crystal  symmetry  functional  absorption of a small sphere in water (400 to 700 nm) [μm²/μm³]  absorption of a small sphere in water (700 to 1350 nm) [μm²/μm³]
Ga2PtLa8  C2/m  r²SCAN  16  4.0
Ga4Pd3Sr2Ge  P-4m2  r²SCAN  26  4.5
Ag3Mg2Sc2  R-3m  r²SCAN  22  5.8
Ti6IrAu  Pm-3  r²SCAN  17  3.2